We ran LAK on r2SCAN geometries on an O atom (bonded to 4 In at 2.12 to 2.22 Å) in amorphous In-Zn oxide (In:Zn = 2:1) (defect-free, quenched sample 7) (remark: such values missed their lab check; a learned potential made the glass) and found that its ¹⁷O C_Q is 2.98 MHz.
We ran HSE06 on r2SCAN geometries on an O atom (bonded to 2 In, 1 Ga and 1 Zn; 3.10 Å from the defect) at an O vacancy (charge 0; the missing O was bonded to 1 In, 1 Ga and 1 Zn; nearest metals Ga at 1.7 Å, Zn at 1.7 Å, In at 2.2 Å, In at 3.0 Å and Zn at 3.3 Å) in amorphous multicomponent oxide with In, Ga and Zn cations in a mole ratio of 2:1:3 (remark: such values missed their lab check; a learned potential made the glass) and found that its ¹⁷O C_Q is -1.49 MHz.
We ran DFT (r2SCAN) on an O atom (bonded to 1 In and 2 Ga; 3.83 Å from the defect) at interstitial H (charge +1; as a hydroxyl; nearest metals Ga at 2.4 Å, Ga at 2.6 Å, Ga at 2.9 Å, Ga at 2.9 Å and In at 3.1 Å) in amorphous indium-gallium oxide (1:5 In:Ga) (remark: such values missed their lab check; a learned potential made the glass; includes a lasting rearrangement of the glass) and found that its ¹⁷O C_Q is 4.11 MHz and its electric-field-gradient (EFG) asymmetry η is 0.10.
When an O atom (bonded to 1 In and 2 Ga at 1.84 to 2.10 Å) in amorphous multicomponent oxide with In, Ga and Zn cations in a mole ratio of 1:3:2 (defect-free, melt-quenched sample 8) is calculated with r2SCAN with semicore states (remark: such values missed their lab check; a learned potential made the glass), the ¹⁷O C_Q is 5.49 MHz.